Simulation summary

- gaseous BCl2(OMe): PBE0-D3(BJ) shortest B-Cl distance (centre to ligand) 1.751 Å, longest B-Cl distance (centre to ligand) 1.762 Å, B-O distance (centre to ligand) 1.332 Å, intrinsic atomic orbital charge on the central B 0.35 e, Bader charge on the central B 2.18 e
- gaseous BCl2(dmae)⁺, doublet, cation of: dichloro(2-dimethylaminoethoxy)borane: ωB97X-D3(BJ) shortest B-Cl distance (center to ligand) 1.757 Å, longest B-Cl distance (center to ligand) 1.865 Å, B-O distance 1.482 Å, B-N distance 1.597 Å, Cl-B-Cl angle 116 degrees, smallest Cl-B-N angle 111 degrees
- gaseous BCl2(OH)⁻, doublet, anion of: dichloro(hydroxy)borane: ωB97X-D3(BJ) (remark: the ion is at best metastable) shortest B-Cl distance (center to ligand) 1.868 Å, longest B-Cl distance (center to ligand) 1.922 Å, B-O distance 1.420 Å, Cl-B-Cl angle 111 degrees, smallest Cl-B-O angle 111 degrees, largest Cl-B-O angle 112 degrees